DFT results

According to harmonic transition-state theory on RPBE//rev-vdW-DF2, the Langmuir–Hinshelwood step acac(a) + NH3(a) → Hacac(a) + NH2(a) over Ir(100) (Hacac: acetylacetone (enol), acac: acetylacetonate) has a log10 of the forward rate constant in s⁻¹ at 200 °C, per site at unit coverages of 0.7, a log10 of the forward rate constant in s⁻¹ at 300 °C, per site at unit coverages of 2.6, a log10 of the forward rate constant in s⁻¹ at 400 °C, per site at unit coverages of 4.0 and a log10 of the reverse rate coefficient in s⁻¹ per surface site at 300 °C, for unit coverages of the reacting species of 4.1.